Simulation summary

We ran r²SCAN+rVV10//rev-vdW-DF2 on ZnI2 adsorbed on Mo(110) (remark: the same calculation in rev-vdW-DF2 missed its lab check; a bond is so stretched that an adsorbate may be little more than its pieces; some starts fell apart, so it may be short-lived) and found that its adsorption energy E_ads (negative = bound) is -3.99 eV and its ΔEf (vs. Zn(s), HI(g), H2(g)) is -5.24 eV.
When SnCl2 + SiH3 → SnCl + SiH3Cl (abstraction, gas phase) is calculated with ωB97M-V//ωB97X-D3(BJ) (remark: this method missed its lab check on activation energies), the enthalpy of activation at 298 K (doublet pathway, from separated reactants) is -37.7 kJ mol⁻¹.
We ran DFT-LDA on Hf0.5Zr0.5O2 (polar orthorhombic Pca2₁) doped with Ca on 3.12% of the cation sublattice and charge-balanced by vacancies on 1.56% of O sites ((111) film, -3% biaxial strain, Zr16Hf15CaO63 SQS cell, single domain, axis 1 = long axis, axis 3 ∥ P (fluorite reference)) (remark: not checked against measurements) and found that its C44 is 85 GPa, its C55 is 88 GPa and its C66 is 124 GPa.
We ran r²SCAN+rVV10 on the etch step (*CH2)(*O)2SiF + H(g) → (*O)2SiF• + *CH3 (H• breaking the Si-C back bond, from the C side; CH2 in place of one of the site's O neighbours) on OH-terminated α-cristobalite SiO2(101) (4.9 single silanols/nm²) (cell area 1.63 nm²) (remark: this method missed its lab check on barriers; semilocal DFT tends to lower or remove radicals' barriers) and found that its activation energy from the adsorbed state is 1.23 eV, its energy of the transition state relative to the isolated reactants is 1.15 eV and its overall energy barrier (largest energy rise from any state to any later state) is 1.23 eV.
We ran r²SCAN+rVV10 on the band of the wag of NH2 bonded to Si (one mode per cell) at the reacting site after the step NH3(g) → NH2* + H* (at the two atoms of one dimer (bare Si and bare Si)) on clean, 2×1-reconstructed (001) face of silicon (simulation cell of 2.4 nm²) (remark: the product may have lower forms) and found that its weight of the assigned motion in the band is 68 %.
When a free-standing (100) film of 4 cation layers cut from monoclinic (P21/c) Hf0.5Zr0.5O2 (Hf and Zr in alternate planes, bare) is calculated with r²SCAN+rVV10 (remark: not checked against measurements; the k-mesh can miss a band edge), the χ (bulk CBM, two-surface average) is 3.57 eV.
When the (9 9 -1) face of cubic Cu in No. 225 (stepped surface with (110) terraces, unreconstructed) is calculated with r²SCAN+rVV10 on rescaled PBEsol geometries (remark: not checked against measurements), the E_surf is 2.09 J/m2.
When the ionization of [Hf(C6H4O2)(OH)2(H2O)2] in water to its conjugate base [Hf(C6H4O2)(OH)3(H2O)]⁻ and H⁺ (ligand, in any protonation state: catecholate) is calculated with r²SCAN-D4/SMD//B3LYP-D4 with no outer waters and a literature proton hydration energy (remark: the same calculation in ωB97M-V/SMD missed its lab check; the method's mean absolute error on like measurements is 4.0 log units), the pK_a at 25 °C is 5.1.
We ran a collision-limit estimate on CCSD(T)//PBE0-D3(BJ) on the gas-phase reaction AlH2(tBu) → AlH2 + tBu (remark: not checked against measurements) and found that its log10 of the upper-bound first-order rate constant (s⁻¹) in the high-pressure limit at 200 °C is -13.2, its log10 of the upper-bound first-order rate constant (s⁻¹) in the high-pressure limit at 300 °C is -7.7 and its log10 of the upper-bound first-order rate constant (s⁻¹) in the high-pressure limit at 400 °C is -3.8.
When gaseous SiH3(NSi2H6) (name: trisilylamine (TSA)) is calculated with ωB97M-V without VV10//ωB97X-D3(BJ), the permanent dipole moment is 0.00 D.
When the reaction O-H* + Hf(MeCp)2Me2 → O-Hf(MeCp)2Me* + CH4 (Hf(MeCp)2Me2 = dimethylbis(methylcyclopentadienyl)hafnium) on amorphous Al2O3 with 7.2 OH/nm² (10 Pa gas pressure, 2.22 nm² cell) is calculated with transition-state theory on ωB97M-V//r²SCAN+rVV10 (remark: not checked against measurements; one patch of a glass that a learned potential made; the slab has a lower form), the Arrhenius activation energy for desorption of the gaseous product at 250 °C is 0.16 eV and the log10 of the first-order rate constant for desorption of the gaseous product in s⁻¹ at 250 °C is 12.0.
When the (-201) twin boundary in the monoclinic phase of HfO2 is calculated with r2SCAN meta-GGA (remark: from thin grains and few k-points, so it can be tenths of an eV off; the two grains' band edges are offset, which narrows the gap), the calculated band-gap energy is 4.52 eV.